r²SCAN+rVV10 gives a (1 0 0)-oriented surface of orthorhombic AgSi2As3 (space group Cmc21) a specific surface energy of 0.62 J m-2.
r²SCAN+rVV10 gives ScIn2S4 (space group Cmmm) a bulk modulus B of 64 GPa.
r²SCAN predicts that Li3MgHf12N16 (space group Immm) has an E_form of -1.82 eV/atom.
HSE06+D3 predicts that orthorhombic SbICl2 (space group Pnma) has a mean atomic volume of 31.6 Å3/atom.
r²SCAN+U gives Cs4Ni3O5(O2) (space group C2/m) a calculated density of 4.23 g/cm3 and an energy relative to the most stable decomposition products of 71 meV atom⁻¹.
TASK predicts that hexagonal GaAl2As3 (space group P63mc) has a computed difference between the minimum direct gap and the fundamental gap with the TASK functional of 0.00 eV.
r²SCAN predicts that monoclinic YScO2(O2) (space group Cm) has a magnetic moment of 0.00 Bohr magnetons per atom.
r²SCAN predicts that triclinic Tl2Ag2HgZn3As4Se12 (space group P1) has a computed band-gap energy of 1.57 eV.
r²SCAN gives a (2 1 1)-oriented surface of orthorhombic lutetia (space group Pbcn) a specific surface energy of 1.49 J m-2.
r²SCAN gives the (110) surface of InAl3As4 (space group I-42m) a specific surface energy of 0.78 J m-2.
r²SCAN+rVV10 predicts that HgCdZn (space group I4mm) has a calculated density of 10.56 g/cm3, an energy relative to the most stable decomposition products of 75 meV atom⁻¹, an E_coh of 1.18 eV/atom and a total DOS at the Fermi energy of 0.26 per eV per atom.
r²SCAN predicts that Li14Mg4Cd2ZnSi7Te28 (space group Cm) has a bulk modulus B of 28 GPa.
r²SCAN gives tetragonal Pd5TlTe2 (space group I4/mmm) an intrinsic resistivity at 300 K of 45.5 μΩ-cm.
PBEsol predicts that Y2Si7O2 (space group R-3m) has a computed minimum direct band gap of 1.34 eV.
r²SCAN predicts that KGeTaO5 (space group C2/c) has a calculated density of 5.64 g/cm3, an energy relative to the most stable decomposition products of 21 meV atom⁻¹ and an E_coh of 5.86 eV/atom.
r²SCAN gives a (1 1 1)-oriented surface of cubic Sr2TiTaO6 (space group Fm-3m) an E_vac − EF of 2.71 eV.
r²SCAN+D4 gives 3R-MoS2 (space group R3m) (temperature: 300) a κL,c(300 K) from DFT (r2SCAN) + phonon BTE of 2.67 W/mK. When MoS2 (phase not stated) is measured, the thermal conductivity is 4.75 W/(m K) (along c, 298 K, bulk, approximate value).
HSE06 gives Si7Se12S2 (space group C2) a magnetic moment of 0.00 Bohr magnetons per atom.
HSE06 with independent particles gives Ga4GeSiTe2 (space group I-42m) (wavelength: 248) an optical absorption coefficient at 248 nm (HSE06 bands) of 151.06 per μm and an ion-clamped IPA dielectric constant computed on HSE06 bands of 11.04.
r²SCAN gives trigonal MgZn2As2 (space group P-3m1) a modulus of elasticity in shear of 36 GPa and a Young modulus of 92 GPa.
HSE06 predicts that trigonal BaGeAs2O6 (space group P-3m1) has a computed minimum direct band gap of 4.12 eV and a calculated density of 4.49 g/cm3.
r²SCAN gives monoclinic ordered Sn0.5Ge0.5O2 (space group P2/c) an E_form of -1.81 eV/atom.
HSE06 gives tetragonal BeB2S4 (space group I-4) a computed minimum direct band gap of 3.29 eV.
r²SCAN gives hexagonal RbAu5 (space group P6/mmm) an electrical resistivity of a square nanowire 8 nm wide at room temperature (r2SCAN) of 21.7 μΩ-cm.
r²SCAN gives tetragonal Cs4MgZn5Te8 (space group P-42m) an E_form of -0.91 eV/atom.
r²SCAN+rVV10 predicts that NaSbTeSe (space group R3m) has a calculated density of 5.19 g/cm3, an energy relative to the most stable decomposition products of 15 meV atom⁻¹ and an E_coh of 2.90 eV/atom.
r²SCAN predicts that Na3Zr4Se7 (space group R3) has a computed band-gap energy of 0.00 eV.
HSE06 predicts that K2TlGaSn4 (space group Cc) has a computed minimum direct band gap of 0.73 eV.
r²SCAN+rVV10 predicts that a (1 1 0)-oriented surface of tetragonal Li4CuAgSb2 (space group I-42d) has a VBM depth below vacuum of 3.49 eV.
r²SCAN+rVV10 gives cubic Ag6Mg7Al4Se16 (space group I-43m) a mean atomic volume of 24.6 Å3/atom.
HSE06 gives rhombohedral TmRhZrRuTe2 (space group R3m) (remark: 4f levels left out) a computed band-gap energy of 1.20 eV.
r²SCAN predicts that orthorhombic bismuth pyrotitanate (space group Ima2) has an E_form of -2.42 eV/atom.